DFT results

crystal, space group, system, theory, remark, effective mass of electrons [m_e], experimental value
Sr2Pb2Sb2O, I4mm, -, r2SCAN, -, 0.13, -
CdHfO3, Pnma, -, PBEsol, -, 0.31, -
RbNa2As, "Pmmn, #59", -, HLE16, -, 0.21, -
ScCuOS, "R-3m, #166", -, HSE06, -, 1.21, -
Bi4SiGeO10, "Cm, #8", -, SCAN, doubtful, 0.58, -
lonsdaleite (C), "P63/mmc, #194", -, TASK, -, 0.35, "C (diamond, Fd-3m): electron mass = 0.386 m_e (single crystal, conductivity, time-resolved cyclotron resonance)"
BeTl2SiTe4, "I-42m, #121", -, HISS+SOC, -, 0.40, -
Al2S2Te, "C2/m, #12", -, TASK, -, 0.64, -
MgGa2S2Se2, P1, -, mBJ, -, 0.33, -
Sn4GeS5Se5, "Cm, #8", -, r²SCAN+rVV10, -, 0.43, -
Sn3S4Se2, R3, "sheet, 2 layers", LDA, -, 0.34, -
CaHfIrGa, "F-43m, #216", -, PBEsol, doubtful, 0.74, -
Bi3PS3, "P21/m, #11", -, r2SCAN, -, 0.11, -
YFeF6, "Fm-3m, #225", -, r2SCAN, doubtful, 4.82, -
LuBiO4, "I41/a, #88", -, PBEsol, -, 0.24, -
ZrSSe, "Pmn21, #31", "two-dimensional crystal, thickness 1 layer", r²SCAN+D3(BJ), -, 0.69, -
In3AsS3, "Cm, #8", -, HSE03, -, 0.14, -
AlCl3, R-3, "sheet, 1 layer", optB88-vdW, doubtful, 1.80, -
Zn4Cd6SeSTe8, "P1, #1", -, PBEsol, -, 0.07, -
CdI2, "P-3m1, #164", "two-dimensional crystal, 3-layer-thick film", HSE03, -, 0.44, -
RbCaCO3F, P-6m2, -, r²SCAN+D3(BJ)-ATM, -, 0.57, -
LiSnBr3, "Cmc21, #36", -, r²SCAN+rVV10, -, 0.79, -
Na2LiCa6N3Se3, "C2/m, #12", -, AK13, -, 0.61, -
NaLiMgTe2, "Cm, #8", -, mBJ, -, 0.26, -
Sb2SeTe2, "C2/m, #12", "two-dimensional crystal, thickness 1 layer", LDA, -, 0.10, -
Hf2SnS6, "P-31m, #162", -, HSE06+D3, -, 0.52, -
Ag2Al2SSe3, "C2, #5", -, rVV10, -, 0.14, -
Mg2Pb3Se3Te2, "Imm2, #44", -, r2SCAN, doubtful, 0.24, -
MgTl2SiSe4, "I-42m, #121", -, AM05, -, 0.30, -
CsRbPdH4, "P-4n2, #118", -, r2SCAN, -, 1.06, -
KLiCu2Cl4, "I222, #23", -, LDA, -, 0.59, -
Zn2SnGeS6, R3, -, rev-vdW-DF2, -, 0.11, -